Computed values

Crystal & Space group & Case & Theory & Remark & Result \\
\hline
HfRh3 & Pm-3m & r2SCAN structure & r2SCAN+SOC + Boltzmann transport with a constant mean free path & not checked against measurements & orbital MR (B ⊥ I, Bλ = 100 T nm, three-axis average) 0.30 %; orbital MR (B ⊥ I, Bλ = 1000 T nm, three-axis average) 17 %; orbital contribution to the longitudinal magnetoresistance at Bλ = 100 T nm, averaged over x, y and z 0.089 %; orbital contribution to the longitudinal magnetoresistance at Bλ = 1000 T nm, averaged over x, y and z 2.9 % \\
reactant complex of the gas-phase abstraction Ir(EtCp)(chd) + H → Ir(cyclo[C(CH2CH2)CHCHCHCH])(chd) + H2 & - & doublet; chd: 1,3-cyclohexadiene & PW6B95-D3(BJ)//ωB97X-D3(BJ) & not checked against measurements & 298 K enthalpy referenced to the isolated reactants -2.1 kJ mol⁻¹ \\
zinc-blende AlAs & F-43m & interstitial Ru & HSE & a lower state may be missing; this method missed its lab check on levels & ZPL energy for electron capture by the +1 charge state 1.11 eV; relaxation energy for electron capture in charge state +1 0.24 eV; average phonon energy for electron capture in charge state +1 29 meV; HR factor S, lower limit (e⁻ capture, charge state +1) 8.2; classical barrier for electron capture by multiphonon emission at a center of charge +1 0.78 eV; PL band maximum ħω_max for radiative capture of a CBM electron in charge state +1 0.87 eV \\
non-crystalline In-Ga oxide of metal composition In:Ga = 1:2 & - & O atom (neighbours Ga at 1.88 Å (which has 4 O), In at 2.11 Å (5 O), In at 2.14 Å (5 O); 2.93 Å from the defect) at an O vacancy (charge +1; the missing O was bonded to 4 In; nearest metals In at 2.2 Å, In at 2.3 Å, In at 2.3 Å, Ga at 3.3 Å and Ga at 3.6 Å) & r²SCAN & a learned potential made the glass; it may ionize in a larger cell; this form is never the stable one in HSE06 & spin-up minus spin-down s-electron count in the atomic PAW sphere 0.010 electrons; p-orbital spin population in the atom's PAW sphere 0.062 electrons \\
gas-phase dissociative electron attachment e⁻ + AlMe(CF3) → Al(CF3) + CH3⁻ & - & - & r2SCAN-D4//ωB97X-D3(BJ) & not checked against measurements & 0 K thermochemical threshold energy 2.13 eV \\
interstitial oxygen just below the tungsten (110) surface & - & O coverage of 1.8 atoms/nm², most favorable site 2.15 to 4.3 Å beneath the surface & RPBE on rescaled rev-vdW-DF2 geometries & the same calculation in rev-vdW-DF2 missed its lab check on pure metals & reaction energy for H₂O(g) → O(absorbed) + H₂(g) (negative if exothermic) 3.43 eV; relative energy vs. surface O 4.96 eV \\
Ru_2 supported on CH₃-passivated Si(111), every top-layer Si atom capped by a single CH₃ & - & lowest-energy structure found, unreacted with the surface & GGA-PBEsol & the same calculation in r2SCAN+rVV10 missed its lab check; may include a change of the surface itself; an atom lies within the surface; includes the cost of raising sunken adatoms to the surface; a much lower form may have been missed; rests on an intact structure that is metastable against reacting with the surface; the flat form isn't level & binding energy per atom relative to isolated adatoms (positive = bound) -3.85 eV; energy cost of splitting off one atom as an isolated adatom -7.69 eV \\
gaseous TiCpF & - & name: (cyclopentadienyl)fluorotitanium & ωB97M-V//ωB97X-D3(BJ) & not checked against measurements & vertical ionization energy 6.55 eV; IE_ad 6.42 eV; vertical electron affinity (VEA) 0.22 eV \\